Calculated properties

scission of the In-O linkage in In(OH)$_2$(H$_2$O)-OGa(OH)$_2$(H$_2$O), a cluster model for an oxide containing In, Ga, Zn or Sn such as IGZO or ITO, by the HF$_2$⁻ anion in water, 3 further explicit waters, etchant at 1 mol/L, a path on which the metal first binds the new group; ωB97M-V/SMD//B3LYP-D4 (remark: this method missed its lab check; includes the metal's uptake of water; the metal may hold too few waters; forms with a further bridge, which can be much lower, were left out); G$_{rel}$(TS2) at 25 °C (In–F bond making, isolated reactants = 0) -44.1 kJ/mol
amorphous Ga-Zn-O with Ga:Zn = 1:2, O atom (neighbours Zn at 1.95 Å (which has 4 O), Zn at 1.98 Å (3 O), Ga at 2.00 Å (4 O), Zn at 2.10 Å (4 O); 2.28 Å from the defect) at an O vacancy (charge 0; the missing O was bonded to 2 Ga and 2 Zn; nearest metals Ga at 1.5 Å, Zn at 1.5 Å, Ga at 1.9 Å, Zn at 2.9 Å and Ga at 3.5 Å), 1 eV broadening, energy scale calibrated to ZnO's measured peak; LAK with a full core hole on r²SCAN geometries (remark: not checked against measurements; a learned potential made the glass); absolute height of the 1st of 4 peaks in the oxygen K-edge absorption spectrum 0.66 Mb; O K-edge absorption cross section at the 2nd of 4 peaks 1.01 Mb; photoabsorption cross-section σ at the 3rd of 4 O K-edge peaks 0.56 Mb; O K-edge absorption cross section at the 4th of 4 peaks 0.48 Mb
thermal ALD of Ni on Ni(111) using Ni(dmap)2 followed by Al(CH$_3$)$_3$, doses: 10 Pa for 2 s then 100 Pa for 10 s, with 5 s purges, dmap: 1-dimethylamino-2-propoxide; a mean-field microkinetic model on optB88-vdW//rev-vdW-DF2 (worse than guessing on published processes) (remark: this model missed its lab check; the model has no sink for the precursor's carbon, so any that stays limits growth; unlimited, CVD-like growth from an endless supply of gas, off the film's composition, with solid Al2O3 favoured; the co-reactant alone keeps depositing its own metal; the precursor alone deposits more if its residues can form a compound; not yet steady); net Ni GPC at 300 °C 0.32 atoms/nm²
Mo (Im-3m), W-H pair (W on Mo's site and interstitial H), 108-site supercell; DFT (r2SCAN); W–H interatomic distance (most energetically favourable geometry identified) 4.80 Å
rocksalt lead selenide (Fm$\bar{3}$m), Cr interstitial; r²SCAN+rVV10; Cr–Se nearest-neighbour bond length for charge +2 2.53 Å; Cr–Se nearest-neighbour bond length for charge +1 2.61 Å
bare C54-TiSi2(001), F atom (bonded to Si and Ti of the surface) of reacted SF4 (split into S (on Si and Ti), 3 × F (on Ti) and F (on Si and Ti)), coverage 0.64 per nm²; RPBE ΔSCF on r²SCAN+rVV10 geometries (remark: not checked against measurements; the thin slab distorts; the surface is metastable, as it has a lower form; other products may be lower); ΔE$_B$(F 1s) + Φ(adsorbate-free surface), relative to the average over 4 F bonded to S in gaseous SF$_4$ -4.99 eV
HZO (Pc), defect pair of a Mg-for-Hf substitution and a W-for-Hf substitution, polar orthorhombic phase, Hf and Zr in alternate (001) planes, charge -2, spin 1, about C1 symmetry, nucleus: Zr with 7 O at 2.07 to 2.31 Å, 3.4 Å from the atom with the most spin; DD-PBE0 on HSE06 geometries (remark: hardly checked against measurements for such a metal; the isotropic part is numerically unsure by about 3 MHz; the isotropic part lacks core polarization); ⁹¹Zr Fermi contact term A$_{iso}$ -5.83 MHz
alpha-quartz GeO2 (P3121), interstitial Al, in the lowest form on its migration path; DFT-PBEsol (remark: not checked against measurements); lowest eigenvalue of the elastic dipole tensor in charge state +1, with the Fermi level at the VBM (positive for lattice expansion) 5.0 eV; intermediate principal value of the elastic dipole tensor (positive = expansive) for charge state +1, Fermi level at the VBM 5.3 eV; highest principal component of the elastic dipole tensor, P$_{max}$ (charge state +1, Fermi level at the valence band maximum, positive for expansion of the host) 8.0 eV
gas-phase ion-pair formation e⁻ + Co(NH2)(cod) → Co(cod)⁺ + NH2⁻ + e⁻, cod: 1,5-cyclooctadiene; B2GP-PLYP-D3(BJ)//ωB97X-D3(BJ) (remark: not checked against measurements; spin-contaminated); 0 K thermochemical threshold energy 7.23 eV
rhombohedral yttrium oxyfluoride, Pd-for-Y substitution, in the growth that favours it most, with chemical potentials relative to the elements of -0.08 eV for Pd and -8.27 eV for Y; r²SCAN with HSE06 band edges (remark: not checked against measurements); charge-state +1 formation energy (E$_F$ at the VB maximum) 1.27 eV; charge-state 0 formation energy (E$_F$ at the VB maximum) 2.93 eV; charge-state -1 formation energy (E$_F$ at the VB maximum) 4.71 eV; charge-state -2 formation energy (E$_F$ at the VB maximum) 8.84 eV; charge-state -3 formation energy (E$_F$ at the VB maximum) 13.86 eV; defect formation energy with E$_F$ halfway between the VBM and CBM 1.39 eV
surface step Ru(p-cymene)(1,3-chd)* → Ru(cyclo[C(CH(CH$_2$)(CH$_3$))CHCHC(CH$_3$)CHCH])(1,3-chd)* + H* on CO-precovered Ru(10$\bar{1}$5) (5.9 CO nm⁻²), 1.69 nm² cell, chd: 1,3-cyclohexadiene, cymene: p-cymene; rev-vdW-DF2 (remark: this method missed its lab check on clean surfaces' barriers; an adsorbate's ring lies on the surface, and has nearly left its metal); activation barrier relative to the adsorbed reactant 0.75 eV
wurtzite gallium nitride, defect pair of a F-for-N substitution and a Fe-for-Ga substitution, charge +2, Cs symmetry; PBEsol at r²SCAN's lattice; defect bond length d_F-Fe from a single-k-point calculation in the 72-site supercell 2.143 Å